First-principles data

a mean-field microkinetic model on r2SCAN+rVV10//rev-vdW-DF2 (worse than guessing on published processes) predicts that thermal ALD of RuAl on Al-terminated RuAl(100) from RuCp2, then Al(N(CH3)2)3, then H2 (doses: 10 Pa for 2 s then 100 Pa for 10 s then 100 Pa for 10 s, with 5 s purges) (remark: this model missed its lab check; the model has no sink for the precursor's carbon, so any that stays limits growth; no growth of RuAl, with solid AlN favoured; that may be false, as this functional puts deposition too far uphill; not yet steady) has a net Al growth per cycle (300 °C) of 0.070 atoms/nm² and a net Ru growth per cycle (300 °C) of 0.00 atoms/nm².
a mean-field microkinetic model on optB88-vdW//rev-vdW-DF2 (worse than guessing on published processes) gives thermal ALD of CuAl2 on Al-terminated θ-CuAl2(001) from [CuI]3, then Al(CH3)2Cl, then H2 (doses: 10 Pa for 2 s then 100 Pa for 10 s then 100 Pa for 10 s, with 5 s purges) (remark: this model missed its lab check; growth from the precursor alone may be false; saturation is unsure, as dense layers rebuild the surface; no growth of CuAl2, with solid C favoured; that may be false, as this functional puts deposition too far uphill; not yet steady; a gap in growth may be false, as a full layer can jam in the model) a net Al growth per cycle (200 °C) of 0.00 atoms/nm² and a net Cu growth per cycle (200 °C) of 0.076 atoms/nm².
a mean-field microkinetic model on r2SCAN+rVV10//rev-vdW-DF2 (worse than guessing on published processes) predicts that thermal ALD of CoAl on Al/Co-terminated CoAl(110) from Co(iPr-amd)2, then Al(C2H5)3 (doses: 10 Pa for 2 s then 100 Pa for 10 s, with 5 s purges, iPr-amd: N,N'-diisopropylacetamidinate) (remark: this model missed its lab check; the precursor already loosens a ligand as it lands; the model has no sink for the precursor's carbon, so any that stays limits growth; the precursor may be bound too weakly, as this method favours another spin; the slab's lower magnetic state isn't used; no growth of CoAl, with solid AlN favoured; that may be false, as this functional puts deposition too far uphill; not yet steady) has a net Al growth per cycle (200 °C) of 0.069 atoms/nm² and a net Co growth per cycle (200 °C) of 0.00 atoms/nm².
a mean-field microkinetic model on RPBE//rev-vdW-DF2 (worse than guessing on published processes) predicts that thermal ALD of Al3Ti on Al-terminated Al3Ti(110) from Ti(CH3)2Cp2, then AlH(CH3)2 (doses: 10 Pa for 2 s then 100 Pa for 10 s, with 5 s purges) (remark: this model missed its lab check; the model has no sink for the precursor's carbon, so any that stays limits growth; the cycles deposit an excess of the co-reactant's metal, with solid C favoured; the co-reactant alone keeps depositing its own metal) has a net Al growth per cycle (300 °C) of 24000 atoms/nm², a net Ti growth per cycle (300 °C) of 0.00 atoms/nm², a net Al growth per cycle (400 °C) of 25000 atoms/nm² and a net Ti growth per cycle (400 °C) of 0.00 atoms/nm².
a mean-field microkinetic model on optB88-vdW//rev-vdW-DF2 (worse than guessing on published processes) gives three-step thermal ALD of TiAl on aluminum-terminated γ-phase TiAl(110) with TiCl4, AlI3 and H2 dosed in that order (doses: 10 Pa for 2 s then 100 Pa for 10 s then 100 Pa for 10 s, with 5 s purges) (remark: this model missed its lab check; saturation is unsure, as dense layers rebuild the surface; no growth of TiAl; that may be false, as this functional puts deposition too far uphill) a net Al growth per cycle (100 °C) of 0.00 atoms/nm², a net Ti growth per cycle (100 °C) of 0.00 atoms/nm², a net Al growth per cycle (200 °C) of 0.00 atoms/nm² and a net Ti growth per cycle (200 °C) of 0.00 atoms/nm².
a mean-field microkinetic model on optB88-vdW//rev-vdW-DF2 (worse than guessing on published processes) gives thermal ALD of Al3Ta on Al-terminated Al3Ta(110) from TaCl5, then Al(CH3CH(CH2)CH3)3 (doses: 10 Pa for 2 s then 100 Pa for 10 s, with 5 s purges) (remark: this model missed its lab check; saturation is unsure, as dense layers rebuild the surface; the cycles deposit an excess of the co-reactant's metal, off the film's composition; the amount may depend on the film's assumed reach; the co-reactant alone keeps depositing its own metal) a net Al growth per cycle (300 °C) of 1.1e+06 atoms/nm², a net Ta growth per cycle (300 °C) of 12 atoms/nm², a net Al growth per cycle (400 °C) of 7.1e+06 atoms/nm² and a net Ta growth per cycle (400 °C) of 16 atoms/nm².
a mean-field microkinetic model on optB88-vdW//rev-vdW-DF2 (worse than guessing on published processes) predicts that thermal ALD of IrAl on Al/Ir-terminated IrAl(110) from Ir(Me-amd)(CO)2, then AlH(CH3)2 (doses: 10 Pa for 2 s then 100 Pa for 10 s, with 5 s purges, Me-amd: N,N'-dimethylacetamidinate) (remark: this model missed its lab check; growth from the precursor alone may be false; the precursor already loosens a ligand as it lands; the model has no sink for the precursor's carbon, so any that stays limits growth; the cycles deposit an excess of the co-reactant's metal, with solid C favoured; the co-reactant alone keeps depositing its own metal) has a net Al growth per cycle (400 °C) of 90 atoms/nm² and a net Ir growth per cycle (400 °C) of 0.00 atoms/nm².
a mean-field microkinetic model on optB88-vdW//rev-vdW-DF2 (worse than guessing on published processes) gives thermal atomic layer deposition of RhAl from RhF6, followed by AlI3 and then H2, on the mixed Al/Rh-terminated RhAl(110) surface (doses: 10 Pa for 2 s then 100 Pa for 10 s then 100 Pa for 10 s, with 5 s purges) (remark: this model missed its lab check; saturation is unsure, as dense layers rebuild the surface; self-limited growth; the amount may depend on the film's assumed reach; the cycles swing, perhaps falsely, and their mean is taken) a net Al growth per cycle (400 °C) of 2.1 atoms/nm² and a net Rh growth per cycle (400 °C) of 2.4 atoms/nm².